Crystal & Case & Functional & Remark & Initial-state part of the Ge 2p shift (relative to the same atom without the defect) [eV] & Final-state (screening) part of the Ge 2p shift (relative to the same atom without the defect) [eV] \\
\hline
SiO2/Si0.75Ge0.25(001) stack with the Si0.75Ge0.25 coherently strained to silicon & Ge atom (bonded to 3 Si at 2.39 to 2.47 Å; 2.1 Å from the defect's centre; 7.4 Å into the Si0.75Ge0.25 from the interface) at a Ge vacancy (charge -1; spin moment 1 μB; 6.3 Å into the Si0.75Ge0.25 from the interface) in a stack & PBEsol ΔSCF on HSE06 geometries & atoms' shifts narrowly missed their lab check; one small model of the interface; the alloy is an ordered stand-in & -0.59 & -0.16 \\